WC gives LaRu2Sb2 (space group I4/mmm) an electronic density of states near the Fermi level (within about 0.2 eV) of 0.523 states/eV per atom.
mBEEF predicts that GeIn2SnTe4 (space group P2/m) has an electronic density of states near the Fermi level (within about 0.2 eV) of 0.408 states/eV per atom.
hybrid DFT (HSE06) predicts that AgScZr2 (space group Pmm2) has an electronic density of states near the Fermi level (within about 0.2 eV) of 1.163 states/eV per atom and an average band velocity magnitude at E_F of 2.278 10⁵ m/s.
BLYP predicts that Al2AsGa2N3 (space group Cm) has an electronic density of states near the Fermi level (within about 0.2 eV) of 0.079 states/eV per atom.
r2SCAN+D3(BJ) gives CaLaPd2As2 (space group P-3m1) (+1.2% uniaxial strain along [11-20]) an electronic density of states near the Fermi level (within about 0.2 eV) of 0.270 states/eV per atom, a strain energy of 0.837 meV atom⁻¹ and a tension-positive uniaxial stress of 1.232 GPa.
DFT (r2SCAN) predicts that C2MoSi2Ti3 (space group Pmm2) has an electronic density of states near the Fermi level (within about 0.2 eV) of 0.522 states/eV per atom.
DFT (r2SCAN) gives MgZr2C (space group R3m) an electronic density of states near the Fermi level (within about 0.2 eV) of 0.661 states/eV per atom, an average band velocity magnitude at E_F of 3.144 10⁵ m/s, a direction-averaged Drude plasma frequency of 3.425 eV, a bare in-plane plasma frequency ω_p,ab of 3.831 eV, a Drude plasma energy ħω_p along the c axis of 2.418 eV and a direction-averaged ρλ of 16.97 10⁻¹⁶ Ω m².
DFT (PBEsol) predicts that Ag2Cu3Zn (space group P4/mmm) has an electronic density of states near the Fermi level (within about 0.2 eV) of 0.293 states/eV per atom.
MVS predicts that Ir3Pd (space group R-3m) has an electronic density of states near the Fermi level (within about 0.2 eV) of 0.892 states/eV per atom and an average band velocity magnitude at E_F of 5.581 10⁵ m/s.
r2SCAN+rVV10 predicts that GeSiVW (space group Pmm2) has an electronic density of states near the Fermi level (within about 0.2 eV) of 0.597 states/eV per atom.
DFT (LDA) predicts that Cu3Ti5 (space group Im-3m) has an electronic density of states near the Fermi level (within about 0.2 eV) of 1.545 states/eV per atom.
hybrid DFT (HSE06) gives RuTa3 (space group P4/mmm) an electronic density of states near the Fermi level (within about 0.2 eV) of 0.290 states/eV per atom and an average band velocity magnitude at E_F of 7.461 10⁵ m/s.
DFT (r2SCAN) predicts that GaZn5 (space group P-3m1) (on the lattice of GaAl5) has an electronic density of states near the Fermi level (within about 0.2 eV) of 0.298 states/eV per atom, a direction-averaged Drude plasma frequency of 11.11 eV, a bare in-plane plasma frequency ω_p,ab of 11.12 eV, a Drude plasma energy ħω_p along the c axis of 11.10 eV, a direction-averaged ρλ of 6.377 10⁻¹⁶ Ω m² and a resistivity–mean free path product in the basal plane of 6.320 10⁻¹⁶ Ω m².
DFT (PBEsol) predicts that SnTiZr2 (space group P4/mmm) has an electronic density of states near the Fermi level (within about 0.2 eV) of 1.195 states/eV per atom, an average band velocity magnitude at E_F of 2.574 10⁵ m/s, an arithmetic mean of the Voigt and Reuss shear moduli of 32.72 GPa, a Young's modulus (Voigt–Reuss–Hill average) of 89.28 GPa, a single-crystal elastic constant C11 of 112.6 GPa and a single-crystal elastic constant C12 of 100.7 GPa.
DFT (LDA) gives Mo5W (space group Cmmm) an electronic density of states near the Fermi level (within about 0.2 eV) of 0.612 states/eV per atom.
MS-PBEl predicts that Cs2ZnF5 (space group P4/mmm) (remark: doubtful: the average over energy may be far from the value at the Fermi level itself, and can even change the other way) has an electronic density of states near the Fermi level (within about 0.2 eV) of 0.887 states/eV per atom.
LDA (VWN) predicts that HgPb2STe2 (space group P-3m1) has an electronic density of states near the Fermi level (within about 0.2 eV) of 0.184 states/eV per atom.
AM05 gives Ga5Si (space group P-62m) an electronic density of states near the Fermi level (within about 0.2 eV) of 0.412 states/eV per atom.
DFT (r2SCAN) predicts that AgAuHfZn (space group F-43m) has an electronic density of states near the Fermi level (within about 0.2 eV) of 0.343 states/eV per atom and an average band velocity magnitude at E_F of 6.568 10⁵ m/s.
AM05 gives alpha-Ti (+1.2% equibiaxial strain in (10-10)) an electronic density of states near the Fermi level (within about 0.2 eV) of 1.165 states/eV per atom, an average band velocity magnitude at E_F of 2.635 10⁵ m/s, a strain energy of 2.607 meV atom⁻¹ and an average in-plane stress (tensile positive) of 2.334 GPa.
DFT (r2SCAN) gives C2In2LaN (space group P-3m1) an electronic density of states near the Fermi level (within about 0.2 eV) of 0.824 states/eV per atom, an arithmetic mean of the Voigt and Reuss shear moduli of 31.49 GPa, a Young's modulus (Voigt–Reuss–Hill average) of 87.32 GPa, a single-crystal elastic constant C11 of 200.9 GPa, a single-crystal elastic constant C12 of 97.91 GPa and a single-crystal elastic constant C13 of 88.80 GPa.
DFT (PBEsol) gives Au3Ta (space group P4/mmm) an electronic density of states near the Fermi level (within about 0.2 eV) of 0.527 states/eV per atom, an average band velocity magnitude at E_F of 6.735 10⁵ m/s, a direction-averaged Drude plasma frequency of 6.622 eV, a bare in-plane plasma frequency ω_p,ab of 7.224 eV, a Drude plasma energy ħω_p along the c axis of 5.214 eV and a direction-averaged ρλ of 8.615 10⁻¹⁶ Ω m².
DFT (PBEsol) predicts that MoN3TaW (space group R3) has an electronic density of states near the Fermi level (within about 0.2 eV) of 0.477 states/eV per atom, an arithmetic mean of the Voigt and Reuss shear moduli of 202.6 GPa, a Young's modulus (Voigt–Reuss–Hill average) of 516.2 GPa, a single-crystal elastic constant C11 of 656.6 GPa, a single-crystal elastic constant C12 of 199.6 GPa and a single-crystal elastic constant C13 of 237.2 GPa.
HISS+SOC predicts that CdIn2LaZn (space group I-4m2) has an electronic density of states near the Fermi level (within about 0.2 eV) of 0.210 states/eV per atom.
hybrid DFT (HSE06) predicts that CaNiSi (space group P4/nmm) has an electronic density of states near the Fermi level (within about 0.2 eV) of 0.509 states/eV per atom.
PBEsol+SOC predicts that CoCu2In (space group P4/mmm) (remark: doubtful: the average over energy may be far from the value at the Fermi level itself, and can even change the other way) has an electronic density of states near the Fermi level (within about 0.2 eV) of 0.442 states/eV per atom.
r2SCAN+D3(BJ)-ATM predicts that STi (space group P-6m2) (shear strain of +1.5% between the [1-100] and [0001] directions) has an electronic density of states near the Fermi level (within about 0.2 eV) of 0.160 states/eV per atom, an average band velocity magnitude at E_F of 2.420 10⁵ m/s, a strain energy of 1.554 meV atom⁻¹ and a tangential stress of 2.268 GPa.
DFT (r2SCAN) gives MoV6 (space group R-3) (-1.5% equibiaxial strain in (0001)) an electronic density of states near the Fermi level (within about 0.2 eV) of 1.399 states/eV per atom, a strain energy of 3.450 meV atom⁻¹ and an average in-plane stress (tensile positive) of -2.208 GPa.
hybrid DFT (HSE06) gives Ta5W (space group C2/m) an electronic density of states near the Fermi level (within about 0.2 eV) of 0.874 states/eV per atom.
HSE03 gives Al3Cu2 (space group P-3m1) an electronic density of states near the Fermi level (within about 0.2 eV) of 0.211 states/eV per atom.
hybrid DFT (HSE06) gives Ir3Mo (space group P63/mmc) (remark: doubtful) an electronic density of states near the Fermi level (within about 0.2 eV) of 0.429 states/eV per atom.
SG4 gives Hf4InRh (space group P4/mmm) an electronic density of states near the Fermi level (within about 0.2 eV) of 0.686 states/eV per atom.